Calculated properties

Zn3InAlS6 (R3m) | r2SCAN+D3(BJ) (remark: doubtful: the gap is so narrow that the bands may be inverted) | hole effective mass m<sub>h</sub>* harmonically averaged over directions: 0.342 m₀
Be<sub>3</sub>CdZn<sub>3</sub>Se<sub>7</sub> (R3m, rhombohedral), using the Be<sub>3</sub>CdZn<sub>3</sub>S<sub>7</sub> cell parameters | r²SCAN | avg. NN distance r<sub>NN</sub>: 2.221 angstrom | average first-shell bond length around the Se site: 2.257 angstrom